First-principles data

## LaYNb$_2$O$_8$ (C2)
SevenNet-l3i5 (machine-learned potential) results
E$_{form}$: -3.09 eV atom⁻¹

## Sr3ZrTi2O9 (P4/mmm), +0.8% biaxial strain in the (001) plane
DFT-PBE results
average volume per atom: 13.2 Å^3/atom

## ordered Sr$_{0.5}$Ca$_{0.5}$F$_2$ (R$\bar{3}$m)
DFT-PBE results
E$_{form}$: -3.92 eV atom⁻¹

## chalcopyrite CdSiAs$_2$
DFT-PBEsol results
CBM effective mass: 0.05 m₀

## Ge$_2$ZrNbO$_6$ (P4/mmm)
SevenNet-l3i5 (machine-learned potential) results
E$_{form}$: -1.88 eV atom⁻¹

## MgZnS2 (P4/mmm)
revTPSS results
remark: doubtful: it includes the strain energy of another functional's geometry
E$_{form}$: -1.03 eV atom⁻¹

## LuOCl (P4/nmm)
DFT-r2SCAN results
remark: doubtful: it relaxed to a cell whose proportions differ from the given one's by over 8%
minimum optical phonon frequency ω$_{min}$ at the Γ point (imaginary modes negative): 76.81 1/cm
ε$_∞$ (isotropic average): 3.784
n$_{avg}$ (long-wavelength limit, mean over directions): 1.945
birefringence (n$_e$ − n$_o$): -0.132

## In2AlGaO6 (R3)
HSE06@PBE results
computed direct gap E$_g$,dir: 3.787 eV

## ordered Sn$_{0.4}$Ge$_{0.3}$Si$_{0.3}$ (R3m)
SevenNet-0 (machine-learned potential) results
E$_{form}$: 0.11 eV atom⁻¹

## ordered Cd$_{0.25}$Zn$_{0.75}$O (Amm2)
WC results
bulk modulus: 138 GPa

## HfSSe (P2$_1$/m), -0.8% uniaxial strain along [001]
SevenNet-l3i5+D3(BJ) (machine-learned potential) results
minimum optical phonon frequency ω$_{min}$ at the Γ point (imaginary modes negative): 60.33 1/cm

## ordered Na$_{0.75}$Li$_{0.25}$S (P$\bar{3}$m1), +2.4% biaxial strain in the (0001) plane, other dimensions held
DFT-PBE results
remark: doubtful
hole eff. mass (directional harmonic avg.): 1.202 m₀